Calculated properties

formula; space group; system; theory; remark; result
orthorhombic LaScO3; Pnma; +3% uniaxial strain along [001]; PET-OMat-S (machine-learned potential); -; "strain energy 7.780 meV/atom; tension-positive uniaxial stress 6.272 GPa"
scheelite-type O₄SiZr; -; -1% equibiaxial strain in (001); DFT (PBE); -; "strain energy 3.123 meV/atom; ⟨σ_∥⟩ (tension positive) -4.733 GPa"
4H-C; -; uniaxial strain ε = +1.6% along [0001]; DFT (PBEsol); -; "strain energy 5.411 meV/atom; tension-positive uniaxial stress 19.32 GPa"
cuprite (Cu₂O); -; +3% equibiaxial strain in (111); PBE+D3(BJ); doubtful: it includes the strain energy of another functional's geometry; strain energy 3.715 meV/atom
Sn3Si5; Cm; -3.6% uniaxial strain along [100]; PET-OMat-S (machine-learned potential); -; "strain energy 11.11 meV/atom; tension-positive uniaxial stress -3.803 GPa"
Hf₃O₈Zr; Pmm2, #25; +0.8% equibiaxial strain in (001); DFT (PBE); -; "strain energy 2.285 meV/atom; ⟨σ_∥⟩ (tension positive) 4.363 GPa"
FeGeSc; P-62m, #189; -1% equibiaxial strain in (10-10); PET-OMat-S (machine-learned potential); -; "strain energy 1.797 meV/atom; ⟨σ_∥⟩ (tension positive) -1.764 GPa"
ZrSeTe; -; sheet, -1.5% biaxial strain in its plane; SevenNet-0 (machine-learned potential); -; "strain energy 2.609 meV/atom; average in-plane stress σ_2D (+ tensile, − compressive) -0.651 N/m"